a shorted capacitor of tetragonal (P4mm) PbTiO3 (001) between Pt(001) electrodes, 17 cation planes thick, ending in PbO, fcc Pt strained to fit the film, abrupt single-domain model, with Ca in place of all the outermost cations at its top interface, polarized toward the top interface by LDA on r2SCAN+rVV10 geometries (remark: the same calculation in HSE06 missed its lab check; carriers spilled into the film in r2SCAN+rVV10, so barriers and fields reflect a pinned band edge, not the interface) => conduction-band offset from the electrode Fermi level (P away from the interface) 0.84 eV, electron Schottky barrier height with polarization pointing toward the interface -0.37 eV, p-type Schottky barrier with polarisation pointing away from the interface 0.71 eV, Φp (P pointing toward the interface) 1.91 eV